DFT results

[HISS] (11-20)-oriented Fe2Co3Pd3 surface (P3m1), thickness t = 4.0 Å (remark: doubtful): work function = 4.07 eV